Simulation summary

monoclinic GeSi3 in C2, no. 5 by DFT (PBE) → closest contact distance among atoms other than hydrogen 2.338 angstrom
monoclinic SnGeSi in Cm, no. 8 by DFT (PBE) → closest contact distance among atoms other than hydrogen 2.365 angstrom
Ge3Si in C2/m by DFT (PBEsol) → closest contact distance among atoms other than hydrogen 2.387 angstrom
monoclinic GeSi2 in C2/m, no. 12 by DFT (PBE) → closest contact distance among atoms other than hydrogen 2.373 angstrom
SiGe in Cm by DFT (PBEsol) → closest contact distance among atoms other than hydrogen 2.352 angstrom